Simulation summary

1. NaZnP in #194: DFT-HSE06 theoretical energy band gap 1.85 eV
2. Zr2S3Se in Pm: rVV10 theoretical energy band gap 0.37 eV
3. Ba2SrS3 in #164: MS2 theoretical energy band gap 2.53 eV
4. B1 calcia, +1.8% [110]/[001] shear strain: DFT-HSE06 theoretical energy band gap 5.28 eV [lab value: unstrained CaO (NaCl type, Fm-3m): band gap = 7.0 eV (approximate value)]
5. Ca2PtSe in #123, at the lattice parameters of Ba2PtSe: DFT-PBEsol theoretical energy band gap 0.86 eV
6. La2PdSi3 in Pmm2, +1% biaxial strain in the (001) plane: DFT-HSE06 theoretical energy band gap 0.00 eV
7. Cs2Sr2PBi in #99, +3% equibiaxial strain in (100), other strain components zero: HSE12 theoretical energy band gap 1.48 eV
8. Hg2Zn2Se3Te in Pm: B1WC theoretical energy band gap 0.71 eV
9. ZrNiCuAl in P-6m2: DFT-HSE06 theoretical energy band gap 0.00 eV
10. ZrPt2Ag in #123: DFT (LDA) theoretical energy band gap 0.00 eV
11. Y2CrN in #12: AM05 theoretical energy band gap 0.00 eV
12. BaPtGa3 in #107: HSE12s theoretical energy band gap 0.00 eV